Simulation summary

DD-r2SCAN gives a La dopant on an Al site neighboring a missing O atom in corundum (aluminum(III) oxide) (μ_tot(q = +2) = 0 μB, μ_tot(q = +1) = 1 μB, q = +2 in a metastable atomic configuration) (remark: such values missed their lab check) a reorganisation energy λ for q = +2, starting at the q = +1 equilibrium geometry of 1.52 eV, an electron–phonon coupling strength (Huang–Rhys factor) in charge state +2, from the geometry of charge state +1 of 30, an effective harmonic phonon energy of the q = +2 potential energy curve in the +2/+1 configuration coordinate diagram of 42 meV, a reorganisation energy λ for q = +1, starting at the q = +2 equilibrium geometry of 1.51 eV, an electron–phonon coupling strength (Huang–Rhys factor) in charge state +1, from the geometry of charge state +2 of 29 and an effective harmonic phonon energy of the q = +1 potential energy curve in the +2/+1 configuration coordinate diagram of 43 meV.
DD-r2SCAN predicts that B on Ga's site next to Ca on Ga's site in wurtzite GaN in P63mc (net spin 1 μB at charge 0 and 0 μB at charge -1) (remark: such values missed their lab check) has a reorganisation energy λ for q = 0, starting at the q = -1 equilibrium geometry of 0.73 eV, an electron–phonon coupling strength (Huang–Rhys factor) in charge state 0, from the geometry of charge state -1 of 19, an effective harmonic phonon energy of the q = 0 potential energy curve in the 0/-1 configuration coordinate diagram of 33 meV, a reorganisation energy λ for q = -1, starting at the q = 0 equilibrium geometry of 0.77 eV, an electron–phonon coupling strength (Huang–Rhys factor) in charge state -1, from the geometry of charge state 0 of 20 and an effective harmonic phonon energy of the q = -1 potential energy curve in the 0/-1 configuration coordinate diagram of 33 meV.
DD-r2SCAN gives a missing As atom neighboring the H interstitial in gallium monoarsenide (magnetic moment 0 μB in charge state 0 and 1 μB in charge state -1, metastable configuration in charge states 0 and -1) (remark: one charge is never the lowest (negative U); such values missed their lab check) a reorganisation energy λ for q = 0, starting at the q = -1 equilibrium geometry of 0.40 eV, an electron–phonon coupling strength (Huang–Rhys factor) in charge state 0, from the geometry of charge state -1 of 32, an effective harmonic phonon energy of the q = 0 potential energy curve in the 0/-1 configuration coordinate diagram of 12 meV, an effective harmonic phonon energy of the q = -1 potential energy curve in the 0/-1 configuration coordinate diagram of 13 meV and a spectral width of the emission at T = 0 K (h⁺ capture, initial q = -1) of 0.13 eV.
HSE06 predicts that substitutional Al neighboring substitutional N in germanium (total magnetic moment 0 μB for q = 0 and 1 μB for q = -1) (remark: one charge is never the lowest (negative U); such values missed their lab check) has a reorganisation energy λ for q = 0, starting at the q = -1 equilibrium geometry of 0.56 eV, an electron–phonon coupling strength (Huang–Rhys factor) in charge state 0, from the geometry of charge state -1 of 24, an effective harmonic phonon energy of the q = 0 potential energy curve in the 0/-1 configuration coordinate diagram of 24 meV and an effective harmonic phonon energy of the q = -1 potential energy curve in the 0/-1 configuration coordinate diagram of 11 meV.
r2SCAN predicts that a Sn dopant on a Ga site neighboring the F interstitial in indium gallium zinc oxide in P2/m (cation-ordered cell, M = 1 μB at charge +1, M = 0 μB at charge 0) (remark: one charge would lose its carrier to a band; from an extrapolated curve; such values missed their lab check) has a reorganisation energy λ for q = +1, starting at the q = 0 equilibrium geometry of 0.93 eV and an electron–phonon coupling strength (Huang–Rhys factor) in charge state +1, from the geometry of charge state 0 of 44.
DD-r2SCAN gives W on Hf's site in HfO2 in Pca21 (net spin 1 μB at charge -3 and 0 μB at charge -4) (remark: such values missed their lab check) a reorganisation energy λ for q = -3, starting at the q = -4 equilibrium geometry of 1.26 eV, an electron–phonon coupling strength (Huang–Rhys factor) in charge state -3, from the geometry of charge state -4 of 58, an effective harmonic phonon energy of the q = -3 potential energy curve in the -3/-4 configuration coordinate diagram of 18 meV, a reorganisation energy λ for q = -4, starting at the q = -3 equilibrium geometry of 0.99 eV, an electron–phonon coupling strength (Huang–Rhys factor) in charge state -4, from the geometry of charge state -3 of 48 and an effective harmonic phonon energy of the q = -4 potential energy curve in the -3/-4 configuration coordinate diagram of 16 meV.
DD-r2SCAN predicts that a Ga dopant on an In site neighboring a missing In atom in c-diindium trioxide (6-fold O-coordinated In site (mean distance 2.19 Å) and 6-fold O-coordinated In site (mean distance 2.19 Å), total magnetic moment 3 μB for q = +2 and 2 μB for q = +1) (remark: the same atoms are lower as another defect; such values missed their lab check) has a reorganisation energy λ for q = +2, starting at the q = +1 equilibrium geometry of 1.07 eV, an electron–phonon coupling strength (Huang–Rhys factor) in charge state +2, from the geometry of charge state +1 of 34, an effective harmonic phonon energy of the q = +2 potential energy curve in the +2/+1 configuration coordinate diagram of 28 meV, a reorganisation energy λ for q = +1, starting at the q = +2 equilibrium geometry of 1.17 eV, an electron–phonon coupling strength (Huang–Rhys factor) in charge state +1, from the geometry of charge state +2 of 34 and an effective harmonic phonon energy of the q = +1 potential energy curve in the +2/+1 configuration coordinate diagram of 31 meV.
DD-r2SCAN gives a B dopant on a Si site neighboring an O dopant on a N site in beta-trisilicon tetranitride (3-coordinate N site, mean N–Si bond length 1.74 Å, spin-only moments 1 μB (charge -1) and 0 μB (charge -2), charge -2 in a higher-lying local minimum) (remark: one charge is never the lowest (negative U); the pair isn't bound at some charges; such values missed their lab check) a reorganisation energy λ for q = -1, starting at the q = -2 equilibrium geometry of 1.92 eV, an electron–phonon coupling strength (Huang–Rhys factor) in charge state -1, from the geometry of charge state -2 of 33, an effective harmonic phonon energy of the q = -1 potential energy curve in the -1/-2 configuration coordinate diagram of 54 meV, a reorganisation energy λ for q = -2, starting at the q = -1 equilibrium geometry of 1.41 eV, an electron–phonon coupling strength (Huang–Rhys factor) in charge state -2, from the geometry of charge state -1 of 22 and an effective harmonic phonon energy of the q = -2 potential energy curve in the -1/-2 configuration coordinate diagram of 60 meV.
HSE06 gives a F dopant on an O site in ordered Hf0.5Zr0.5O2 in Pc (on the O sublattice with 1 Hf and 2 Zr neighbours, average bond length 2.11 Å, total magnetization 0 μB for q = +1 and 1 μB for q = 0, in a metastable structure at q = +1) (remark: from an extrapolated curve; such values missed their lab check) a reorganisation energy λ for q = 0, starting at the q = +1 equilibrium geometry of 0.81 eV and an electron–phonon coupling strength (Huang–Rhys factor) in charge state 0, from the geometry of charge state +1 of 18.
HISS gives a P dopant on a C site neighboring the H interstitial in 4H-carborundum (k-type C site, M = 1 μB (q = +1), M = 0 μB (q = 0), metastable structure at q = +1) (remark: one charge is never the lowest (negative U); such values missed their lab check) a reorganisation energy λ for q = +1, starting at the q = 0 equilibrium geometry of 0.57 eV, an electron–phonon coupling strength (Huang–Rhys factor) in charge state +1, from the geometry of charge state 0 of 8.3, an effective harmonic phonon energy of the q = +1 potential energy curve in the +1/0 configuration coordinate diagram of 64 meV, a reorganisation energy λ for q = 0, starting at the q = +1 equilibrium geometry of 0.89 eV, an electron–phonon coupling strength (Huang–Rhys factor) in charge state 0, from the geometry of charge state +1 of 10 and an effective harmonic phonon energy of the q = 0 potential energy curve in the +1/0 configuration coordinate diagram of 85 meV.
r2SCAN gives a missing Ti atom in anatase titanium(IV) oxide (total magnetic moment 1 μB for q = -3 and 0 μB for q = -4) (remark: one charge is never the lowest (negative U); from an extrapolated curve; such values missed their lab check) a reorganisation energy λ for q = -3, starting at the q = -4 equilibrium geometry of 0.90 eV and an electron–phonon coupling strength (Huang–Rhys factor) in charge state -3, from the geometry of charge state -4 of 19.
DD-r2SCAN predicts that a Be dopant on a Ga site neighboring a missing O atom in monoclinic gallium sesquioxide (mean bond lengths 2.00 Å to the 6 O neighbours of the Ga site and 1.87 Å to the 3 Ga neighbours of the O site, net magnetization 1 μB at charge 0 and 0 μB at charge -1, metastable configuration of charge 0) (remark: one charge is never the lowest (negative U); such values missed their lab check) has a reorganisation energy λ for q = 0, starting at the q = -1 equilibrium geometry of 1.37 eV, an electron–phonon coupling strength (Huang–Rhys factor) in charge state 0, from the geometry of charge state -1 of 43, an effective harmonic phonon energy of the q = 0 potential energy curve in the 0/-1 configuration coordinate diagram of 27 meV, a reorganisation energy λ for q = -1, starting at the q = 0 equilibrium geometry of 1.52 eV, an electron–phonon coupling strength (Huang–Rhys factor) in charge state -1, from the geometry of charge state 0 of 39 and an effective harmonic phonon energy of the q = -1 potential energy curve in the 0/-1 configuration coordinate diagram of 34 meV.
HISS gives a N dopant on an O site in α-quartz germanium(IV) oxide (total magnetic moment 1 μB for q = 0 and 0 μB for q = -1) (remark: such values missed their lab check) a reorganisation energy λ for q = 0, starting at the q = -1 equilibrium geometry of 1.20 eV, an electron–phonon coupling strength (Huang–Rhys factor) in charge state 0, from the geometry of charge state -1 of 32, an effective harmonic phonon energy of the q = 0 potential energy curve in the 0/-1 configuration coordinate diagram of 32 meV, a reorganisation energy λ for q = -1, starting at the q = 0 equilibrium geometry of 1.22 eV, an electron–phonon coupling strength (Huang–Rhys factor) in charge state -1, from the geometry of charge state 0 of 30 and an effective harmonic phonon energy of the q = -1 potential energy curve in the 0/-1 configuration coordinate diagram of 35 meV.
r2SCAN gives N on Si's site next to Sn on Si's site in diamond cubic Si in Fd-3m (net spin 1 μB at charge 0 and 0 μB at charge -1) (remark: such values missed their lab check) a reorganisation energy λ for q = 0, starting at the q = -1 equilibrium geometry of 0.23 eV, an electron–phonon coupling strength (Huang–Rhys factor) in charge state 0, from the geometry of charge state -1 of 13, an effective harmonic phonon energy of the q = 0 potential energy curve in the 0/-1 configuration coordinate diagram of 18 meV, a reorganisation energy λ for q = -1, starting at the q = 0 equilibrium geometry of 0.12 eV, an electron–phonon coupling strength (Huang–Rhys factor) in charge state -1, from the geometry of charge state 0 of 7.1 and an effective harmonic phonon energy of the q = -1 potential energy curve in the 0/-1 configuration coordinate diagram of 17 meV.
DD-r2SCAN gives a S dopant on a N site neighboring a missing Al atom in aluminium nitride (total magnetic moment 3 μB for q = +1 and 2 μB for q = 0) (remark: the spin is unsure; such values missed their lab check) a reorganisation energy λ for q = +1, starting at the q = 0 equilibrium geometry of 0.85 eV, an electron–phonon coupling strength (Huang–Rhys factor) in charge state +1, from the geometry of charge state 0 of 12, an effective harmonic phonon energy of the q = +1 potential energy curve in the +1/0 configuration coordinate diagram of 62 meV, a reorganisation energy λ for q = 0, starting at the q = +1 equilibrium geometry of 0.84 eV, an electron–phonon coupling strength (Huang–Rhys factor) in charge state 0, from the geometry of charge state +1 of 12 and an effective harmonic phonon energy of the q = 0 potential energy curve in the +1/0 configuration coordinate diagram of 65 meV.
DD-r2SCAN gives F on O's site next to interstitial H in α-quartz SiO2 in P3221 (net spin 1 μB at charge -1 and 0 μB at charge -2) (remark: it has rearranged away from the named sites; one charge is never the lowest (negative U); the pair isn't bound at some charges; such values missed their lab check) a reorganisation energy λ for q = -1, starting at the q = -2 equilibrium geometry of 1.93 eV and a reorganisation energy λ for q = -2, starting at the q = -1 equilibrium geometry of 2.25 eV.
DD-r2SCAN predicts that a N dopant on an O site in rhombohedral perovskite lanthanum aluminium oxide (μ_tot(q = +3) = 0 μB, μ_tot(q = +2) = 1 μB, q = +2 in a metastable atomic configuration) (remark: it has rearranged away from the named sites; one charge is never the lowest (negative U); from an extrapolated curve; such values missed their lab check) has a reorganisation energy λ for q = +2, starting at the q = +3 equilibrium geometry of 1.31 eV and an electron–phonon coupling strength (Huang–Rhys factor) in charge state +2, from the geometry of charge state +3 of 37.
HSE06 gives a Se dopant on an O site in monoclinic zirconium(IV) oxide (4-coordinate O site, mean O–Zr bond length 2.21 Å, spin-only moments 0 μB (charge +4) and 1 μB (charge +3), charge +3 in a higher-lying local minimum) (remark: it has rearranged away from the named sites; one charge is never the lowest (negative U); such values missed their lab check) a reorganisation energy λ for q = +4, starting at the q = +3 equilibrium geometry of 2.14 eV, an electron–phonon coupling strength (Huang–Rhys factor) in charge state +4, from the geometry of charge state +3 of 48, an effective harmonic phonon energy of the q = +4 potential energy curve in the +4/+3 configuration coordinate diagram of 42 meV, a reorganisation energy λ for q = +3, starting at the q = +4 equilibrium geometry of 1.82 eV, an electron–phonon coupling strength (Huang–Rhys factor) in charge state +3, from the geometry of charge state +4 of 59 and an effective harmonic phonon energy of the q = +3 potential energy curve in the +4/+3 configuration coordinate diagram of 28 meV.
HSE06 predicts that a Ti dopant on a Mo site in molybdenite (moly disulfide) in P6_3/mmc (total magnetic moment 1 μB for q = -1 and 0 μB for q = -2) (remark: an unsure charge correction; such values missed their lab check) has a reorganisation energy λ for q = -1, starting at the q = -2 equilibrium geometry of 0.02 eV, an electron–phonon coupling strength (Huang–Rhys factor) in charge state -1, from the geometry of charge state -2 of 0.73, an effective harmonic phonon energy of the q = -1 potential energy curve in the -1/-2 configuration coordinate diagram of 27 meV, a reorganisation energy λ for q = -2, starting at the q = -1 equilibrium geometry of 0.02 eV, an electron–phonon coupling strength (Huang–Rhys factor) in charge state -2, from the geometry of charge state -1 of 0.75 and an effective harmonic phonon energy of the q = -2 potential energy curve in the -1/-2 configuration coordinate diagram of 28 meV.
DD-r2SCAN predicts that a Mg dopant on a Zn site neighboring a missing O atom in zinc monoxide (total magnetic moment 1 μB for q = +1 and 0 μB for q = 0) (remark: one charge is never the lowest (negative U); the pair isn't bound at some charges; such values missed their lab check) has a reorganisation energy λ for q = +1, starting at the q = 0 equilibrium geometry of 1.20 eV, an electron–phonon coupling strength (Huang–Rhys factor) in charge state +1, from the geometry of charge state 0 of 68, an effective harmonic phonon energy of the q = +1 potential energy curve in the +1/0 configuration coordinate diagram of 15 meV, a reorganisation energy λ for q = 0, starting at the q = +1 equilibrium geometry of 1.17 eV, an electron–phonon coupling strength (Huang–Rhys factor) in charge state 0, from the geometry of charge state +1 of 48 and an effective harmonic phonon energy of the q = 0 potential energy curve in the +1/0 configuration coordinate diagram of 21 meV.